DFT results

PBEsol+D3(BJ) run on ordered ZnSiPSb0.5As0.5 (P1) finished: electron effective mass = 0.20 electron masses
PBEsol run on TiSi4C5 (I-4) (remark: without LO-TO splitting) finished: highest zone-center phonon = 808 cm⁻¹